First-principles data

[r2SCAN+rVV10] α-cristobalite SiO2(101) with 4.9 single silanols per nm², band of the O-H stretch of weakly hydrogen-bonded OH bonded to Si (the higher in wavenumber of 2 such; 2 modes per cell) at the reacting site after the step O-Ru(C5H5)* + HCOOH → O-Ru(O2CH)* + CpH (earlier: RuCp2 binds at O-H and loses Cp as CpH), 1.6 nm² cell (remark: not checked against measurements; the product may have lower forms): infrared intensity per cell for polarization perpendicular to the surface = 23 km/mol